| formula | symmetry | case | method | remark | mean Fermi velocity [10⁵ m/s] |
|---|---|---|---|---|---|
| hcp Ir | P6₃/mmc | - | r2SCAN | doubtful | 5.413 |
| GaAl | C2/m | +2% biaxial strain in the (001) plane | LDA | - | 12.95 |